Computed values

| compound | space group | system | theory | remark | result |
|---|---|---|---|---|---|
| Ge9C | #8 | neutral interstitial germanium (Ge_i), 30-atom host supercell | DFT-r2SCAN | - | density of states within about 0.4 eV of the Fermi level 0.121 states/eV per atom |
| perovskite GaYO3 | - | yttrium-site hafnium (HfY), 1/8 substitution | HLE17 | - | calculated widest gap near the Fermi level 4.294 eV; calculated gap between filled and empty levels 0.000 eV |
| Al3RhNb2 | #194 | - | DFT-r2SCAN | - | lattice constant a 5.203 Å; lattice constant c 7.888 Å |
| Nb25La2C27 | #166 | well-separated dopants | DFT-PBEsol | doubtful | interaction energy of the pair (negative for attraction) -0.302 eV |
| anti-ThCr2Si2-type BiGd2O2(100) surface | - | thickness t = 7.7 Å | DFT-PBEsol | - | net moment 2.8 μB/atom |
| Ta2NbW5 | I4/mmm | (100) surface, 9.0 Å film | DFT-HSE06 | doubtful: it includes the strain energy of another functional's geometry | surface energy 3.3 J/m2 |
| alpha-tellurium dioxide | #92 | tellurium-site manganese (MnTe), 1/16 substitution | DFT-PBEsol | - | substitution energy -0.5 eV |
| Ge8S3Se4Te | #8 | neutral vacancy on the sulfur sublattice (VS) (site 1 of 3), relative to the pure elements, supercell of 48 atoms | MACE-MPA-0 (machine-learned potential) | - | defect formation energy 1.4 eV |
| AlWMo4 | #12 | - | EAM (force field) | - | volume 16 Å³/atom |
| AgPd6Fe2 | - | (001) thin film, film thickness ~8 Å, plane indexed on the ordered lattice | MS0 | - | net moment 1.0 μB/atom |
| InBi | P4/nmm | Se substituting for In, 1 in 16 | DFT-PBEsol | - | lattice constant a 4.929 Å; lattice constant c 4.795 Å; mean distance from the doped site to its 12 nearest neighbours 3.457 Å; change in volume per atom -0.512 % |
| CuTa2O6 | P-1 | - | DFT-HSE06 | not the ground state | calculated gap between filled and empty levels 3.495 eV; largest spin moment on one atom 0.779 μB |
| Al8Pt5Ru3 | #221 | - | DFT (LDA) | - | volume 13 Å³/atom |
| SnMnTl2Cl6 | #148 | - | r2SCAN+rVV10 | not the ground state | largest spin moment on one atom 4.536 μB |
| TaLaBa2O6 | #148 | lanthanum-site potassium (KLa), 1/4 substitution | mBEEF | - | net spin moment of the cell 1.999 μB; largest spin moment on one atom 0.141 μB |
| Ge4Si5C3 | P3m1 | neutral Ge-on-C antisite (site 2 of 3), 36-atom cell | v2-sregTM | - | density of states within about 0.4 eV of the Fermi level 0.153 states/eV per atom |
| Ga2Zn2N2SO | #6 | - | DFT-PBEsol | - | mean distance from O to its 4 nearest neighbours 2.088 Å; mean distance from S to its 4 nearest neighbours 2.272 Å |
| VNb2C2 | #127 | - | LAK | - | density of states within about 0.4 eV of the Fermi level 0.455 states/eV per atom; energy of mixing from Nb3C2 and V3C2 in the P4/mbm structure -68.72 meV/atom |
| Lu2ScCuO6 | P-1 | - | DFT-r2SCAN | - | volume 12 Å³/atom |
| AlCuCoIr | #216 | - | DFT-HSE06 | - | calculated band gap 0.0 eV |
| InGaZnO4 (IGZO) | #160 | indium-site silver (AgIn), 1/4 substitution | DFT-HSE06 | - | lattice constant a 3.306 Å; lattice constant c 25.81 Å; mean distance from the doped site to its 6 nearest neighbours 2.194 Å; change in volume per atom -0.202 % |
| La3S4 | #220 | sulfur-site bromine (BrS), 1/16 substitution | DFT-PBEsol | doubtful: the average over energy may be far from the value at the Fermi level itself, and can even change the other way | density of states within about 0.4 eV of the Fermi level 0.659 states/eV per atom |
| Ga6Ti | #194 | titanium-site niobium (NbTi), 1/6 substitution | DFT-r2SCAN | - | substitution energy 0.5 eV |
| U2PN2 | #139 | - | DFT-r2SCAN | - | volume 17 Å³/atom |
| AcCN2F(010) surface | #11 | thickness t = 6.2 Å | r2SCAN+SOC | - | electron affinity 1.0 eV |
| SnNi2Sb | - | (010) thin film, around 10 Å in thickness, indices relative to the ordered structure's axes, outermost Sn exchanged for Au | HISS | - | density of states within about 0.2 eV of the Fermi level 0.437 states/eV per atom |
| MgCs4As2 | #166 | - | r2SCAN+D3(BJ) | doubtful: it includes the strain energy of another functional's geometry | energy of formation -0.5 eV/atom |
| orthorhombic magnesium silicon nitride | #33 | silicon-site nickel (NiSi), 1/8 substitution | DFT-PBEsol | - | net spin moment of the cell 2 μB; largest spin moment on one atom 1.012 μB |
| Ga6AsP5 | #146 | - | GFN1-xTB (tight binding) | - | volume 23 Å³/atom |
| Ti3Fe5RuSi3 | Imm2 | - | DFT-PBEsol | doubtful: the gap is so narrow that the bands may be inverted | mean electron mass 1.56 m_e |
| Y3MgN | #221 | neutral vacancy on the magnesium sublattice (VMg), relative to the pure elements, supercell of 40 atoms | DFT-r2SCAN | - | defect formation energy 2.4 eV |
| Zn4MgO5 | #71 | zinc-site cadmium (CdZn) (site 1 of 2), 1/20 substitution | DFT-PBEsol | - | substitution energy 1.1 eV |